DFT-HSE06 gives rhombohedral As2BeCsK2Rb in R3m a volume per atom of 38.3 A^3/atom.